Computed values

| Compound | Space group | System | Theory | Closest tellurium–indium distance, charge state +1 [angstrom] | Te off-site displacement, q = +1 [angstrom] |
|---|---|---|---|---|---|
| zinc-blende indium phosphide | No. 216 | point defect Te_{P} | hybrid DFT (HSE06) | 2.81 | 0.01 |